r²SCAN run on fcc Cu Σ19(331)[1-10] STGB containing a solute In atom, substituting on the most compressed Cu site, one solute atom per 1.11 nm² (remark: this method missed its lab check) finished: ΔE_seg (bulk Cu substitutional reference, negative = exothermic segregation) = 0.29 eV
RPBE run on interfacial Br in the Cu(111)/N-TiN(111) coincidence interface (N-terminated TiN), one solute atom per 0.66 nm², matched at 4:3 surface cells, rotated by 30°, TiN strained by -2.4% and -2.4% (remark: not checked against measurements; an idealized interface, with no sites tried inside the TiN) finished: solute segregation energy to the lowest-energy site from a substitutional site in bulk Cu (negative if bound) = -0.29 eV
r²SCAN run on tin at the coincidence-lattice interface between the (111) face of Cu and the (110) face of W, substituting on the most open Cu site, one solute atom per 1.11 nm², matched at 10:8 surface cells, rotated by 5.3°, W strained by -0.3% and -2.3% (remark: not checked against measurements; an idealized interface, with no sites tried inside the W) finished: ΔE_seg (bulk Cu substitutional reference, negative = exothermic segregation) = -0.20 eV
r²SCAN run on Cu(111)/bcc Ta(110) CSL heterointerface containing Rh, substituting on the most compressed Cu site, one solute atom per 0.78 nm², matched at 14:10 surface cells, rotated by 10.2°, Ta strained by 3.1% and -2.7% (remark: not checked against measurements; an idealized interface, with no sites tried inside the Ta) finished: ΔE_seg (bulk Cu substitutional reference, negative = exothermic segregation) = 0.11 eV
r²SCAN run on Re at the coincidence interface of Cu(111) with Ta-terminated WC-type TaN(0001), one solute atom per 0.66 nm², matched at 4:3 surface cells, rotated by 30°, TaN strained by -0.6% and -0.6% (remark: not checked against measurements; an idealized interface, with no sites tried inside the TaN) finished: solute segregation energy to the lowest-energy site from a substitutional site in bulk Cu (negative if bound) = -1.37 eV
r²SCAN run on Cl at the Cu(111)/α-Al2O3(0001) coincidence interface with O-terminated α-Al2O3, substituting for Cu 2.4 Å from the interface plane, one solute atom per 0.72 nm², matched at 13:4 surface cells, rotated by 13.9°, Al2O3 strained by -4.2% and -4.2% (remark: not checked against measurements; an idealized interface, with no sites tried inside the Al2O3; the host has moments that may be an artifact) finished: ΔE_seg (bulk Cu substitutional reference, negative = exothermic segregation) = -0.37 eV
r²SCAN run on niobium at the coincidence-lattice interface between the (111) face of Cu and the (0001) face of Ru, substituting on the most compressed Cu site, one solute atom per 0.72 nm², matched at 13:12 surface cells, rotated by 16.1°, Ru strained by -2.7% and -2.7% (remark: not checked against measurements; an idealized interface, with no sites tried inside the Ru) finished: ΔE_seg (bulk Cu substitutional reference, negative = exothermic segregation) = -0.18 eV
RPBE+D4 run on Zn at the coherent Cu(111)/bilayer h-BN interface, one solute atom per 0.66 nm², matched at 1:1 surface cells, rotated by 0°, BN strained by 0.7% and 0.7% (remark: not checked against measurements; an idealized interface, with no sites tried inside the BN) finished: solute segregation energy to the lowest-energy site from a substitutional site in bulk Cu (negative if bound) = -0.28 eV
r²SCAN run on Au at the coincidence heterointerface formed by Ta-terminated trigonal Ta2N(0001) and Cu(111), substituting for Cu 3.2 Å from the interface plane, one solute atom per 0.72 nm², matched at 13:9 surface cells, rotated by 13.9°, Ta2N strained by -1.2% and -1.2% (remark: not checked against measurements; an idealized interface, with no sites tried inside the Ta2N) finished: ΔE_seg (bulk Cu substitutional reference, negative = exothermic segregation) = -0.10 eV
r²SCAN run on interfacial Bi at coincident Cu(111)/w-AlN(0001) (Al-terminated), substituting on the most compressed Cu site, one solute atom per 0.72 nm², matched at 13:9 surface cells, rotated by 13.9°, AlN strained by -2.2% and -2.2% (remark: not checked against measurements; an idealized interface, with no sites tried inside the AlN) finished: ΔE_seg (bulk Cu substitutional reference, negative = exothermic segregation) = 0.08 eV
GGA-PBEsol run on interfacial As in the Cu(111)/Si3N4(0001) coincidence interface (beta polymorph of Si3N4), one solute atom per 0.50 nm², matched at 9:1 surface cells, rotated by 0°, Si3N4 strained by -0.3% and -0.3% (remark: not checked against measurements; an idealized interface, with no sites tried inside the Si3N4) finished: solute segregation energy to the lowest-energy site from a substitutional site in bulk Cu (negative if bound) = -0.50 eV
RPBE+D4 run on Ag at the coincidence interface of Cu(111) with two sheets of 2H-MoS2, one solute atom per 1.04 nm², matched at 19:12 surface cells, rotated by 6.6°, MoS2 strained by -0.2% and -0.2% (remark: not checked against measurements; an idealized interface, with no sites tried inside the MoS2) finished: solute segregation energy to the lowest-energy site from a substitutional site in bulk Cu (negative if bound) = -0.31 eV